rhombohedral LiIrPb$_{2}$O$_{6}$ (space group R3) | MACE-MPA-0 (machine-learned potential) (remark: doubtful: it relaxed to a cell whose proportions differ from the given one's by over 8%) | polycrystalline shear modulus in the Voigt-Reuss-Hill approximation 26.07 GPa | polycrystalline Young's modulus (Hill) 65.26 GPa | elastic stiffness coefficient c$_{11}$ 129.7 GPa | elastic stiffness coefficient c$_{12}$ 61.23 GPa | elastic stiffness coefficient c$_{13}$ 21.81 GPa | elastic stiffness coefficient c$_{33}$ 33.31 GPa
Sc4PdCu2Ga (space group R-3m) | PET-OMAD-S (machine-learned potential) | polycrystalline shear modulus in the Voigt-Reuss-Hill approximation 41.96 GPa | polycrystalline Young's modulus (Hill) 109.6 GPa | elastic stiffness coefficient c$_{11}$ 158.4 GPa | elastic stiffness coefficient c$_{12}$ 68.99 GPa | elastic stiffness coefficient c$_{13}$ 55.47 GPa | elastic stiffness coefficient c$_{33}$ 172.6 GPa
tetragonal BaInSiF (space group P4/nmm) | PET-MAD-S 1.6 (machine-learned potential) | polycrystalline shear modulus in the Voigt-Reuss-Hill approximation 22.22 GPa | polycrystalline Young's modulus (Hill) 56.95 GPa | elastic stiffness coefficient c$_{11}$ 85.15 GPa | elastic stiffness coefficient c$_{12}$ 29.09 GPa | elastic stiffness coefficient c$_{13}$ 31.09 GPa | elastic stiffness coefficient c$_{33}$ 50.20 GPa
ThRhAs (space group F-43m) | DFT (PBEsol) | polycrystalline shear modulus in the Voigt-Reuss-Hill approximation 32.39 GPa | polycrystalline Young's modulus (Hill) 89.92 GPa | elastic stiffness coefficient c$_{11}$ 200.4 GPa | elastic stiffness coefficient c$_{12}$ 100.3 GPa | elastic stiffness coefficient c$_{44}$ 24.04 GPa
tetragonal FeRh$_{2}$Ga$_{3}$ (space group P4/mmm) | PET-OMat-S (machine-learned potential) | polycrystalline shear modulus in the Voigt-Reuss-Hill approximation 78.12 GPa | polycrystalline Young's modulus (Hill) 204.3 GPa | elastic stiffness coefficient c$_{11}$ 279.6 GPa | elastic stiffness coefficient c$_{12}$ 122.6 GPa | elastic stiffness coefficient c$_{13}$ 125.3 GPa | elastic stiffness coefficient c$_{33}$ 288.7 GPa
Ti4Mn3Fe (space group I4/mmm), I4/mmm order with 50% unlike pairs | MACE-MPA-0 (machine-learned potential) | polycrystalline shear modulus in the Voigt-Reuss-Hill approximation 81.21 GPa | polycrystalline Young's modulus (Hill) 211.7 GPa | highest phonon frequency at q = 0 for the cell used in the calculation 289.3 cm⁻¹ | total-energy difference E − E(ordered P4/mmm) -7.949 meV atom⁻¹ | Poisson's ratio ν$_{H}$ in the Hill approximation 0.303 | longitudinal sound speed in the polycrystalline material 6.639 km/s
monoclinic Hf$_{2}$CrSi$_{2}$ (space group C2/m) | PET-OMat-S (machine-learned potential) | polycrystalline shear modulus in the Voigt-Reuss-Hill approximation 76.42 GPa | polycrystalline Young's modulus (Hill) 196.2 GPa | Poisson's ratio ν$_{H}$ in the Hill approximation 0.284 | longitudinal sound speed in the polycrystalline material 5.169 km/s | polycrystalline transverse sound velocity 2.839 km/s | Θ$_{D}$ (elastic) 371.6 K
tetragonal GeS$_{2}$ (germanium disulphide) (space group P4$_{2}$/nmc) | rVV10 | polycrystalline shear modulus in the Voigt-Reuss-Hill approximation 17.40 GPa | polycrystalline Young's modulus (Hill) 44.77 GPa | elastic stiffness coefficient c$_{11}$ 134.8 GPa | elastic stiffness coefficient c$_{12}$ 1.17 GPa | elastic stiffness coefficient c$_{13}$ 16.73 GPa; vs measured: GeS2 (amorphous): shear modulus = 6.06 GPa (glass, listed for glass transition range), Young's modulus = 20 GPa
Cd3Zn5S6Se2 (space group P3m1) | Stillinger-Weber (force field) | polycrystalline shear modulus in the Voigt-Reuss-Hill approximation 35.30 GPa | polycrystalline Young's modulus (Hill) 92.03 GPa | elastic stiffness coefficient c$_{11}$ 128.7 GPa | elastic stiffness coefficient c$_{12}$ 53.44 GPa | elastic stiffness coefficient c$_{13}$ 51.02 GPa | elastic stiffness coefficient c$_{33}$ 133.4 GPa
monoclinic Cu$_{2}$HgSiSSe$_{3}$ (space group Cm) | DFT (PBEsol) | polycrystalline shear modulus in the Voigt-Reuss-Hill approximation 25.56 GPa | polycrystalline Young's modulus (Hill) 68.55 GPa | Poisson's ratio ν$_{H}$ in the Hill approximation 0.341 | longitudinal sound speed in the polycrystalline material 4.176 km/s | polycrystalline transverse sound velocity 2.051 km/s | Θ$_{D}$ (elastic) 247.2 K
trigonal Sn$_{2}$CdBr$_{6}$ (space group P$\bar{3}$1m) | DFT-LDA | polycrystalline shear modulus in the Voigt-Reuss-Hill approximation 9.62 GPa | polycrystalline Young's modulus (Hill) 25.86 GPa | elastic stiffness coefficient c$_{11}$ 44.97 GPa | elastic stiffness coefficient c$_{12}$ 20.04 GPa | elastic stiffness coefficient c$_{13}$ 21.60 GPa
rhombohedral Hg$_{3}$MgSTe$_{3}$ (space group R3m) | DFT (PBEsol) | polycrystalline shear modulus in the Voigt-Reuss-Hill approximation 12.27 GPa | polycrystalline Young's modulus (Hill) 33.57 GPa | elastic stiffness coefficient c$_{11}$ 63.32 GPa | elastic stiffness coefficient c$_{12}$ 34.29 GPa | elastic stiffness coefficient c$_{13}$ 29.55 GPa | elastic stiffness coefficient c$_{33}$ 68.80 GPa
trigonal ZrMo$_{2}$S$_{8}$ (space group P$\bar{3}$m1) | PET-OMAD-S+D3(BJ) (machine-learned potential) (remark: doubtful: the cell is unstable against strain in DFT) | polycrystalline shear modulus in the Voigt-Reuss-Hill approximation 10.21 GPa | polycrystalline Young's modulus (Hill) 27.79 GPa | elastic stiffness coefficient c$_{11}$ 64.22 GPa | elastic stiffness coefficient c$_{12}$ 52.66 GPa | elastic stiffness coefficient c$_{13}$ 20.03 GPa | elastic stiffness coefficient c$_{33}$ 30.24 GPa
orthorhombic Sc$_{3}$RhNi$_{2}$Ge$_{3}$ (space group Amm2) | SevenNet-l3i5 (machine-learned potential) | polycrystalline shear modulus in the Voigt-Reuss-Hill approximation 44.71 GPa | polycrystalline Young's modulus (Hill) 120.0 GPa | Poisson's ratio ν$_{H}$ in the Hill approximation 0.343 | longitudinal sound speed in the polycrystalline material 5.283 km/s | polycrystalline transverse sound velocity 2.586 km/s | Θ$_{D}$ (elastic) 344.5 K
tetragonal Cu$_{9}$Hg$_{2}$Ge (space group P4/mmm) | r2SCAN meta-GGA (remark: doubtful) | polycrystalline shear modulus in the Voigt-Reuss-Hill approximation 43.96 GPa | Poisson's ratio ν$_{H}$ in the Hill approximation 0.355 | longitudinal sound speed in the polycrystalline material 4.236 km/s | polycrystalline transverse sound velocity 2.010 km/s | Θ$_{D}$ (elastic) 284.1 K
orthorhombic Ta$_{11}$W (space group Cmmm) | EAM (force field) | polycrystalline shear modulus in the Voigt-Reuss-Hill approximation 72.89 GPa | polycrystalline Young's modulus (Hill) 195.1 GPa | Poisson's ratio ν$_{H}$ in the Hill approximation 0.338 | longitudinal sound speed in the polycrystalline material 4.198 km/s | polycrystalline transverse sound velocity 2.076 km/s | Θ$_{D}$ (elastic) 265.8 K
Ba3SeO6 (space group R-3) | SevenNet-l3i5 (machine-learned potential) | polycrystalline shear modulus in the Voigt-Reuss-Hill approximation 20.78 GPa | polycrystalline Young's modulus (Hill) 57.94 GPa | elastic stiffness coefficient c$_{11}$ 121.5 GPa | elastic stiffness coefficient c$_{12}$ 70.99 GPa | elastic stiffness coefficient c$_{13}$ 72.81 GPa | elastic stiffness coefficient c$_{33}$ 146.4 GPa
monoclinic ZnRh$_{2}$Se$_{4}$ (space group C2/m) | SevenNet-l3i5 (machine-learned potential) | polycrystalline shear modulus in the Voigt-Reuss-Hill approximation 15.65 GPa | polycrystalline Young's modulus (Hill) 43.46 GPa | Poisson's ratio ν$_{H}$ in the Hill approximation 0.389 | longitudinal sound speed in the polycrystalline material 3.512 km/s | polycrystalline transverse sound velocity 1.498 km/s | Θ$_{D}$ (elastic) 185.8 K
cubic ZnCu$_{7}$ (space group Fm$\bar{3}$m) | GFN1-xTB (tight binding) | polycrystalline shear modulus in the Voigt-Reuss-Hill approximation 12.75 GPa | polycrystalline Young's modulus (Hill) 35.78 GPa | elastic stiffness coefficient c$_{11}$ 73.57 GPa | elastic stiffness coefficient c$_{12}$ 56.10 GPa | elastic stiffness coefficient c$_{44}$ 16.42 GPa | Poisson's ratio ν$_{H}$ in the Hill approximation 0.404
monoclinic In$_{3}$GaAl$_{2}$Sb$_{5}$P (space group Cm) | PET-MAD-S 1.6 (machine-learned potential) | polycrystalline shear modulus in the Voigt-Reuss-Hill approximation 25.32 GPa | polycrystalline Young's modulus (Hill) 64.84 GPa | Poisson's ratio ν$_{H}$ in the Hill approximation 0.280 | Vickers hardness (empirical model) 3.824 GPa | longitudinal sound speed in the polycrystalline material 4.052 km/s | polycrystalline transverse sound velocity 2.239 km/s
trigonal BaRhBiO$_{6}$ (space group P$\bar{3}$1m) | MACE-MPA-0 (machine-learned potential) | polycrystalline shear modulus in the Voigt-Reuss-Hill approximation 22.13 GPa | polycrystalline Young's modulus (Hill) 59.99 GPa | highest phonon frequency at q = 0 for the cell used in the calculation 594.0 cm⁻¹ | total-energy difference E − E(ordered P312) 20.88 meV atom⁻¹ | Poisson's ratio ν$_{H}$ in the Hill approximation 0.355 | longitudinal sound speed in the polycrystalline material 4.093 km/s
monoclinic Ba$_{3}$Cu$_{2}$P$_{4}$ (space group C2/m) | PET-OMat-S (machine-learned potential) | polycrystalline shear modulus in the Voigt-Reuss-Hill approximation 34.94 GPa | polycrystalline Young's modulus (Hill) 86.22 GPa | Poisson's ratio ν$_{H}$ in the Hill approximation 0.234 | longitudinal sound speed in the polycrystalline material 4.412 km/s | polycrystalline transverse sound velocity 2.601 km/s | Θ$_{D}$ (elastic) 298.8 K
monoclinic C$_{6}$N$_{4}$ (ethenetetracarbonitrile) (space group P2$_{1}$/c) | PET-OMat-S+D3(BJ) (machine-learned potential) | polycrystalline shear modulus in the Voigt-Reuss-Hill approximation 7.36 GPa | polycrystalline Young's modulus (Hill) 16.47 GPa | Poisson's ratio ν$_{H}$ in the Hill approximation 0.120
trigonal Ag$_{3}$RhCo$_{6}$ (space group P3m1) | MACE-MPA-0 (machine-learned potential) | polycrystalline shear modulus in the Voigt-Reuss-Hill approximation 59.00 GPa | polycrystalline Young's modulus (Hill) 156.7 GPa | elastic stiffness coefficient c$_{11}$ 272.9 GPa | elastic stiffness coefficient c$_{12}$ 139.4 GPa | elastic stiffness coefficient c$_{13}$ 78.41 GPa | elastic stiffness coefficient c$_{33}$ 241.7 GPa